DFT results

formula	space group	system	measured	functional	remark	result
Bi<sub>2</sub>Si<sub>3</sub>O<sub>9</sub>	P6<sub>3</sub>/m	Ag-on-Bi substitution (Ag<sub>Bi</sub>), 1 in every 4 substituted	-	r2SCAN+D3(BJ)-ATM	-	total spin magnetic moment of the cell 2 μB; highest spin moment of any atom 0.689 μB
Zn<sub>6</sub>Hg<sub>2</sub>S<sub>6</sub>TeSe	Imm2	-	-	DFT (r2SCAN)	-	theoretical bandgap 1.04 eV
Pu2ZnPd3	R-3m	-	-	DFT-PBEsol	-	density of electronic states g(E) within roughly 0.4 eV on either side of the Fermi level 1.971 states/eV per atom; DOS spin polarization near E<sub>F</sub> 80.45 %; highest spin moment of any atom 5.071 μB; ΔE<sub>mix</sub> vs. Fd-3m PuZn<sub>2</sub> and Fd-3m PuPd<sub>2</sub> -98.52 meV atom⁻¹
TlNiO<sub>3</sub>	Pnma	(001) surface plane, 5.2 Å thick layer	-	DFT-PBEsol	-	net magnetization 0.19 μ_B/atom
B2 RhAl	Pm-3m	Li substituting for Rh, 1 in 32	-	DFT (r2SCAN)	-	lattice parameter a 2.978 Å; average of the 8 shortest interatomic distances from the doping site 2.565 Å; change in average atomic volume 0.010 %
CuAl2-type FeGe<sub>2</sub>	-	(100) surface plane, 5.8 Å thick layer	-	DFT (r2SCAN)	doubtful	density of electronic states g(E) within roughly 0.2 eV on either side of the Fermi level 0.435 states/eV per atom; DOS spin polarization near E<sub>F</sub> -32.64 %
Ta<sub>3</sub>NbS<sub>8</sub>	Immm	-	-	PET-OMAD-S (machine-learned potential)	doubtful: the cell is unstable against strain in DFT	G<sub>VRH</sub> 47.08 GPa; Hill Young's modulus E<sub>H</sub> 124.6 GPa; Hill-averaged Poisson ratio 0.324; polycrystalline longitudinal sound velocity 5.344 km/s; transverse wave speed c<sub>T</sub> in a polycrystalline solid 2.729 km/s; Debye characteristic temperature from elastic data 338.0 K
TaNbMo2S8	Pmm2	neutral Ta-on-Mo antisite (site 2 of 2), 24-atom cell	-	rVV10	-	mean outward NN displacement Δr around the defect 0.022 Å; largest atomic shift in the host crystal 0.023 Å
Y3CuAl3	P-1	neutral Cu-on-Al antisite (next to 3 Cu), 28-atom cell	-	hybrid DFT (HSE06)	-	density of electronic states g(E) within roughly 0.4 eV on either side of the Fermi level 0.587 states/eV per atom
Y2Pt4InAl	P-3m1	-	-	DFT-PBEsol	-	lowest optical phonon frequency at Γ (imaginary shown as negative) 61.40 cm-1
MgRhCu<sub>2</sub>	P4/mmm	neutral N interstitial (N<sub>i</sub>), 32-atom host supercell, chemical potentials taken from the elemental phases	-	OFR2	doubtful: it includes the strain energy of another functional's geometry	formation enthalpy 0.14 eV
BaAu<sub>2</sub>Sn	P6<sub>3</sub>/mmc	-	-	vdW-DF-cx	doubtful: it includes the strain energy of another functional's geometry	formation energy -0.58 eV per atom
TaIrCo	P6<sub>3</sub>/mmc	(10-10) surface plane, 11.0 Å thick layer	-	hybrid DFT (HSE06)	-	vacuum work function 3.75 eV
Mg2PbS3	P-3m1	-	-	PBEsol+D3(BJ)	-	hole effective mass m<sub>h</sub>* harmonically averaged over directions 0.393 mₑ
W<sub>4</sub>C<sub>3</sub>Si	P6<sub>3</sub>/mmc	-	-	MACE-MPA-0 (machine-learned potential)	-	G<sub>VRH</sub> 80.20 GPa; Hill Young's modulus E<sub>H</sub> 219.4 GPa; elastic stiffness c11 383.2 GPa; elastic stiffness c12 188.9 GPa; elastic stiffness c13 237.7 GPa; elastic stiffness c33 400.9 GPa
Sn<sub>4</sub>C<sub>2</sub>AsSe	Amm2	-	-	DFT-PBEsol	-	density of electronic states g(E) within roughly 0.4 eV on either side of the Fermi level 0.281 states/eV per atom
tetragonal InTe	-	-	formation enthalpy = -17.2 kcal/mol (298 K)	DFT (LDA)	-	formation energy -0.24 eV per atom
TiTeSe<sub>2</sub>	Pm	-	-	SCAN+rVV10	-	density of electronic states g(E) within roughly 0.4 eV on either side of the Fermi level 0.232 states/eV per atom
La<sub>3</sub>In<sub>4</sub>Ge	I4/mcm	-	-	DFT-PBEsol	-	density of electronic states g(E) within roughly 0.4 eV on either side of the Fermi level 0.643 states/eV per atom
In<sub>2</sub>GeTe	I-42d	(110) surface plane, 4.5 Å thick layer	-	DFT (LDA)	doubtful: it includes the strain energy of another functional's geometry	surface energy γ 0.48 J m⁻²
CrPt9Ga2	P4/mmm	-	-	DFT (r2SCAN)	-	density of electronic states g(E) within roughly 0.4 eV on either side of the Fermi level 0.770 states/eV per atom; DOS spin polarization near E<sub>F</sub> 30.69 %; highest spin moment of any atom 3.152 μB
Ga8PAs6Sb	Pm	neutral P-on-Ga antisite (site 7 of 8), 32-atom cell, from the pure elements	-	DFT (LDA)	doubtful: it includes the strain energy of another functional's geometry	formation enthalpy 2.02 eV
Pt<sub>2</sub>SSe<sub>3</sub>	Pm	-	-	r2SCAN+D3(BJ)	-	volume 20.6 Å³/atom
V<sub>5</sub>Mn<sub>6</sub>Ga	C2/m	Ta-on-vanadium substitution (Ta<sub>V</sub>) (site 2 of 3), 1 in every 10 substituted	-	MACE-MPA-0 (machine-learned potential)	-	ΔE<sub>sub</sub> 0.50 eV
NaBi2	Fd-3m	Ge substituting for Bi, 1 in 16	-	DFT (r2SCAN)	doubtful	density of electronic states g(E) within roughly 0.4 eV on either side of the Fermi level 0.250 states/eV per atom
AgSO<sub>4</sub>	I-4	(100) surface plane, 5.9 Å thick layer	-	DFT (r2SCAN)	-	density of electronic states g(E) within roughly 0.2 eV on either side of the Fermi level 0.654 states/eV per atom
Au<sub>2</sub>InSn	Pmmn	(100) surface plane, 6.4 Å thick layer	-	hybrid DFT (HSE06)	-	vacuum work function 4.23 eV
Sc<sub>3</sub>Pt<sub>2</sub>Al	Immm	(100) surface plane, 5.3 Å thick layer	-	DFT-PBEsol	-	surface energy γ 1.59 J m⁻²
TiIrZn<sub>2</sub>	F-43m	-	-	PBEsol+DMFT	-	highest long-lived on-site d-electron moment in the paramagnetic (PM) phase 0.203 μB; maximum instantaneous local moment of a d shell 1.642 μB; quasiparticle mass enhancement 1.127
Ni2Cu	I41/amd	(101) surface, 10.3 Å film	-	vdW-DF2	doubtful: it includes the strain energy of another functional's geometry	surface energy γ 1.81 J m⁻²
CaGaI<sub>3</sub>	C2/m	(110) surface plane, 19.4 Å thick layer	-	hybrid DFT (HSE06)	-	E<sub>vac</sub> − E<sub>CBM</sub> 2.50 eV
cation-ordered orthorhombic ZnTiN<sub>2</sub>	-	vanadium-on-Ti substitution, 1 in every 8 substituted	-	DFT (r2SCAN)	-	lattice parameter a 5.647 Å; unit-cell parameter b 6.506 Å; c lattice constant 5.187 Å; average of the 4 shortest interatomic distances from the doping site 1.881 Å; change in average atomic volume -0.435 %